Computed values

Ba4MgCd3 in Im-3m was studied in LDA (remark: doubtful: it includes the strain energy of another functional's geometry), where its BaMg–BaCd mixing energy (Pmma endmembers as reference) equals 4.455 meV per atom.